Q: What does ωB97X-D3(BJ) give for gaseous SH(OEt) (name: ethoxohydridosulfur)?
A: The centre-to-ligand S–H distance is 1.348 Å, the distance between S and O is 1.646 Å and the θ(H–S–O) is 99 °.